DFT results

At the PBE+D3(BJ) level, K2ZnH2Br2 [P4/mmm] shows a m_e* of 0.48 m_e.